DFT results

crystal & symmetry & system & theory & remark & result \\
\hline
the reaction Ru(cymene)(chd)* → Ru(cyclo[CH2CHCHCHCHCH])(cymene)* + H* on Ru(0001) precovered with 5.7 NH per nm² & - & 1.59 nm² cell, chd: 1,3-cyclohexadiene, cymene: p-cymene & rev-vdW-DF2 & this method missed its lab check on clean surfaces' barriers; any barrier to entering the layer is left out & energy of the transition state relative to the gas-phase reactant -0.26 eV \\
gas-phase reaction Zr(MeCp)2Me(OMe) → Zr(MeCp)Me(OMe) + MeCp & - & - & a collision-limit estimate on CCSD(T)//PBE0-D3(BJ) & not checked against measurements & log10 of an upper bound on the high-pressure rate constant in s⁻¹ (200 °C) -21.5; log10 of an upper bound on the high-pressure rate constant in s⁻¹ (300 °C) -13.9; log10 of an upper bound on the high-pressure rate constant in s⁻¹ (400 °C) -8.7 \\
gaseous Ti2(C4H10Se2)Cl8 (C4H10Se2 has SMILES CC[Se][Se]CC) & - & from the crystal with space group P3121, 3 formula units per primitive cell & rev-vdW-DF2 & - & dipole moment 8.00 D; lowest harmonic wavenumber 21 cm-1; mean Ti-Cl bond length 2.321 Å; mean Ti-Se bond length 2.878 Å \\
one H atom captured in an O vacancy in a-InGaZnO_x (In:Ga:Zn = 1:2:1) & - & - & HSE06 (relaxed in HSE06) & a learned potential made the glass; not checked against measurements; the RPA puts such levels lower in energy; some of its traps are shallow in r2SCAN, and may ionise in a larger cell & standard deviation over sites of the transition level (+1/-1) 0.32 eV; standard deviation over sites of the transition level (+1/-1, after any downhill hop at each charge) 0.29 eV \\
gas-phase reaction e + SiHCl → SiCl + H⁺ + 2e & - & - & PBE0-D3(BJ)//ωB97X-D3(BJ) & not checked against measurements & thermochemical threshold energy at 0 K 16.58 eV \\
amorphous mixed oxide of indium, gallium and zinc in the atomic proportions 1:3:2 & - & O atom (neighbours Ga at 1.84 Å (which has 4 O), Ga at 1.86 Å (4 O), Zn at 1.99 Å (4 O); 2.53 Å from the defect) at an O vacancy holding one H (charge -1; as H on metal; the missing O was bonded to 3 Ga and 1 Zn; nearest metals Ga at 2.0 Å, Ga at 2.2 Å, Ga at 2.4 Å, Zn at 2.4 Å and Ga at 3.0 Å) & HSE06 on r2SCAN geometries & such values missed their lab check; a learned potential made the glass; it may ionize in a larger cell; metals trap two of the electrons, and in HSE06 such forms are almost never as stable as charge +1; includes a lasting rearrangement of the glass & quadrupole coupling C_Q of ¹⁷O 5.54 MHz; field-gradient asymmetry η 0.40 \\
shorted metal-ferroelectric-metal structure of Pca2_1 Hf0.5Zr0.5O2(001) with W(111) as top and bottom electrodes & - & 8 cation planes thick, ordered alloy, bcc W strained to fit the film, abrupt single-domain model, polarization counted from cubic fluorite, at the interface that the polarization points away from & r2SCAN+rVV10 & not checked against measurements; the electrode is strained by up to 6.7% & areal density of contacts from the film's Zr to the electrode's W 8.8 per nm²; shortest length of contacts from the film's Zr to the electrode's W 3.46 Å; mean length of contacts from the film's Zr to the electrode's W 3.69 Å \\
Si₂Ge≡Si• centre near the HfO2/SiO2/Si0.75Ge0.25(001) interface, Si0.75Ge0.25 pseudomorphically strained to Si & - & 0.4 Å into the Si0.75Ge0.25 from interface 1, the upper (001) face of Si0.75Ge0.25 against SiO2, total charge +1, reaction: Si-H → bare Si + H in a nearby bond & r2SCAN & one path at one site in one model; the same calculation in HSE06 missed its lab check & energy of the transition state relative to the neutral passivated site alone and a hole at the valence edge of Si0.75Ge0.25 2.56 eV \\
dissociation step *cyclo[C(CH2CH3)(SiI)CHCHCHCH] → *C5H4Et + *SiI on RuSi(110) (CsCl prototype, Ru/Si-terminated) & - & - & optB88-vdW//rev-vdW-DF2 & the same calculation in rev-vdW-DF2 missed its lab check & activation barrier from the adsorbed reactant 0.59 eV \\
zincblende SiGe & - & Pt atom occupying a Si lattice site, ordered-alloy cell, N↑ − N↓ equivalent to 1 μB with defect charge +1 and 2 μB with defect charge 0 & DD-r2SCAN & the same atoms are lower as another defect; the spin is unsure; such values missed their lab check & emission width at 0 K (electron capture at charge +1) 0.09 eV; emission width at 0 K (hole capture at charge 0) 0.07 eV \\
molybdenum phosphide & P-6m2, no. 187 & isolated 1.75 nm thick (0001) slab, 11 atomic layers, Mo-terminated on both sides, ordered F adlayer of 5.5 atoms/nm² on the top surface & PBEsol + non-self-consistent spin-orbit coupling on rescaled r2SCAN geometries & - & density of states at the Fermi level (per atom of the conductor) 0.560 states/(eV atom) \\
4H-silicon carbide & - & H atom occupying a C lattice site, 4H polytype, quasi-cubic (k) C site, charge +1, H relaxed off the site, no free-carrier scattering, 1e20 defects/cm³, 300 K, relaxation-time approximation & r2SCAN + T-matrix and Boltzmann transport & this method missed its lab check on dopants that give free carriers; the defect's scattering is probably a little low & phonon frequency (below which 50% of the heat is carried) 2.6 THz; phonon mean free path (below which 50% of the heat is carried) 330 nm \\